With rigid-ion Morse (force field), we obtain for O6 Sc2 Si1 Zn1 in I4/m, tetragonal (P = 2 GPa) a volume of 10.2 Å³/atom.